| Compound | System | Theory | Remark | Result |
|---|---|---|---|---|
| amorphous InGaZnO4 cooled from the melt at 270 K/ps | In atom (bonded to 6 O at 2.15 to 2.33 Å), pristine, quenched model 1 | r2SCAN | such values missed their lab check, which had only other elements; a learned potential made the glass; the sign means little, as η is near 1 | indium-115 quadrupolar coupling C_Q 151 MHz; electric-field-gradient (EFG) asymmetry η 0.97 |
| Si dangling bond (three Si back bonds) near the interface of HfO2/SiO2/Si(001) | 0.6 Å into the Si from interface 4, the lower (001) face of Si against SiO2, total charge 0, reaction: Si-H → bare Si + H on a nearby anion | RPBE | one path at one site in one model; the same calculation in HSE06 missed its lab check | forward activation energy 2.06 eV |